First-principles data

According to DFT-PBEsol, Zn$_{3}$InSe$_{3}$S (#123) has a bulk modulus of 80 GPa.

According to SevenNet-l3i5 (machine-learned potential), Al$_{3}$InN$_{2}$P$_{2}$ (#160) has a bulk modulus of 89 GPa.

According to DFT-PBE, Al₂GaInN₄ (Pm, No. 6) has a bulk modulus of 166 GPa.

According to Stillinger-Weber (force field), Cd$_{2}$Hg$_{2}$S$_{3}$Se (#25) has a bulk modulus of 61 GPa.